DFT results

Ba4GeP [P4/mmm, No. 123], Cl_P center, 1 out of 4
functional: HSE
substitutional energy: -0.33 eV